DFT results

Q: What does CHGNet 0.3.0 (machine-learned potential) give for CeOS (F-43m)?
A: The volume per atom is 19.0 Å3/atom.

Experiment gives unstrained SrTiO3 (Pm-3m) a band gap of 3.2 eV (298 K).
Q: What does GW (G0W0@PBE) give for cubic SrTiO₃ (Pm3̄m, #221) (+0.8% biaxial strain in the (001) plane)?
A: The theoretical VBM–CBM gap is 3.32 eV.

When Ga1 Se2 Tl1 (C2/c) is measured, the density is 6.4 g/cm³.
Q: What does PBE give for orthorhombic Ga1 Se2 Tl1 (I222, #23)?
A: The a-axis lattice constant is 6.800 angstrom, the lattice parameter b is 7.914 angstrom, the lattice constant c is 8.197 angstrom, the theoretical density is 6.505 g/cm³ and the mean nearest-neighbour (NN) spacing is 2.716 angstrom.

Task: estimate the MACE-MPA-0 (machine-learned potential) result for YScInN3 (I4mm) (remark: without LO-TO splitting).
Answer: highest Γ-point phonon frequency 563 cm^-1